Calculated properties

Ru7Rh2 (P-31m) was studied in MS0, where its density of states within about 0.2 eV of the Fermi energy equals 0.935 states/eV per atom. Within r2SCAN, YTiN (P4/nmm) (remark: without LO-TO splitting) is found to have an ω_max(Γ) of 525 1/cm. Within TPSSh, Mg2ZnCdO4 (I-4) is found to have a calculated bandgap of 2.44 eV. Within HSE06, InGa3PAs3 (R3m) (+3% [1-100] uniaxial strain, lateral dimensions fixed) is found to have a calculated bandgap of 0.63 eV. In3GaP3As (Cm) (+1.2% biaxial strain in the (001) plane) was studied in GW (G0W0 from r2SCAN), where its calculated bandgap equals 1.02 eV. AlNbO4 (aluminum niobate) (Cmmm) was studied in r2SCAN0, where its calculated bandgap equals 4.13 eV. YZn3Cu2 (Cmmm) was studied in PET-OMat-S (machine-learned potential), where its cell volume per atom equals 16.2 Å³ per atom. Within r2SCAN+D3(BJ), SnGeO4 (Cmmm) is found to have a calculated minimum direct energy gap of 1.738 eV.